First-principles data

- amorphous SiO2 film surface with an areal OH density of 4.1/nm², full inhibitor layer of butyl(dimethylamino)dimethylsilane (bound by SiMe2(nBu)(NMe2) + H* → SiC6H15* + C2H7N), in-plane cell area 1.45 nm², areal density of 2.1 molecules/nm²: r2SCAN+rVV10 (remark: one patch of a glass that a learned potential made; the slab has a lower form) HOMO level of the slab relative to vacuum -6.60 eV, E_LUMO of the slab relative to E_vac -1.29 eV
- (110)-oriented silicon in which every top surface atom carries one H atom, etch step (*Si)(*SiH)2Si(OH) + H2O(g) + H2O(g) → (*SiH)2Si(OH)2 + *SiH + H2O(g) (H2O breaking the Si-Si back bond, with a second H2O as the proton's relay), in-plane cell area of 1.25 nm²: r2SCAN+rVV10 (remark: its k-points omit Γ, so the gap may be too wide) HOMO level of the slab before the etch step (E_vac = 0) -5.38 eV, slab conduction band minimum (CBM) including surface states, relative to vacuum, before reaction -3.31 eV, position of the slab's highest occupied electronic level after the step and loss of any gaseous product (vacuum level set to zero) -5.26 eV, slab LUMO energy vs. vacuum after reaction, with any gas-phase product removed -3.15 eV